PET-MAD (a learned potential) predicts that a Σ5(210) grain boundary in Cu with S in hole 1 and its tight atom taken out, in a 2-fold cell has a segregation energy per defect of -0.409 eV and an excess volume of 1.04 Å.
PET-MAD (a learned potential) gives a Σ3(112) GB in Mo with S segregated to one large-volume and one small-volume substitutional site per 5-fold supercell a segregation energy per defect of -0.712 eV, a boundary energy of 0.219 J/m² and an excess volume of 0.511 Å.
r2SCAN (relaxing) predicts that a Σ3(111) grain boundary in Cu with C in hole 3 and its roomy atom taken out and its tight atom taken out has a segregation energy per defect of -0.536 eV, a boundary energy of 2.12 J/m², an excess volume of 0.929 Å and a specific resistance of 0.8497 fΩ m².
PET-MAD (a learned potential) predicts that the Σ5(210) boundary of cobalt with its compressed atomic site left vacant in a cell enlarged by a factor of 2 has a segregation energy per defect of -1.35 eV, a boundary energy of 1.82 J/m² and an excess volume of 0.295 Å.
PET-MAD (a learned potential) gives a (10$\bar{1}$3) grain boundary in ruthenium with sulfur occupying interstitial position 1 a segregation energy per defect of -0.274 eV, a boundary energy of 0.426 J/m² and an excess volume of 0.461 Å.
r2SCAN (relaxing) predicts that a Σ3 (110) twist grain boundary in Cu with a vacancy at the loose site has a segregation energy per defect of -0.0815 eV, a boundary energy of 1.47 J/m², an excess volume of 0.557 Å and a specific resistance of 0.2599 fΩ m².
PET-MAD (a learned potential) predicts that a (10-13) grain boundary in Ru, second form, with C in hole 1 and C for its tight atom has a segregation energy per defect of -0.534 eV and an excess volume of 0.586 Å.
PET-MAD (a learned potential) gives a (20$\bar{2}$3) grain boundary in ruthenium with oxygen occupying interstitial position 1 a segregation energy per defect of -2.26 eV, a boundary energy of 0.323 J/m² and an excess volume of 0.402 Å.
r2SCAN meta-GGA gives a Σ27(115) grain boundary in Rh with Cl in hole 1 and O in hole 3 and Si for its tight atom a segregation energy per defect of -1.39 eV, a boundary energy of -2.15 J/m², an excess volume of 1.93 Å and a specific resistance of 0.757 fΩ m².
PET-MAD (a learned potential) gives a Mo Σ3(112) grain boundary with O at interstitial site 1 and a vacancy at the tight site (2-fold supercell) a segregation energy per defect of -0.897 eV, a boundary energy of 1.15 J/m² and an excess volume of 0.743 Å.
r2SCAN meta-GGA gives the Cu Σ3(111) grain boundary with Si substituted at the loose site and a vacancy at the tight site (3× supercell) a segregation energy per defect of -0.142 eV, a boundary energy of 0.89 J/m², an excess volume of 1.21 Å and a specific resistance of 0.3951 fΩ m².
r2SCAN meta-GGA gives a (10$\bar{1}$2) ruthenium grain boundary with one atom removed from the small-volume site per 3-fold cell a segregation energy per defect of -1.38 eV, a boundary energy of 1.45 J/m², an excess volume of 0.200 Å and a specific resistance of 0.5572 fΩ m².
PET-MAD (a learned potential) predicts that the C-decorated Σ3(112) boundary in Mo (interstitial position 2, 3× supercell) has a segregation energy per defect of -1.25 eV and an excess volume of 0.198 Å.
PET-MAD (a learned potential) gives a Σ5(310) grain boundary in Cu with O in hole 3 a segregation energy per defect of -1.10 eV, a boundary energy of 0.0736 J/m² and an excess volume of 0.708 Å.
PET-OMATPES (a learned potential) gives a Σ5(310) grain boundary in cobalt with one boron atom in interstitial position 1 and another replacing the host atom at the large-volume site a segregation energy per defect of -1.26 eV, a boundary energy of -0.616 J/m² and an excess volume of 0.964 Å.
PET-MAD (a learned potential) predicts that a Σ17(410) grain boundary in Cu with S in hole 1 and O in hole 2 and O for its tight atom has a segregation energy per defect of -1.01 eV, a boundary energy of -0.879 J/m² and an excess volume of 1.40 Å.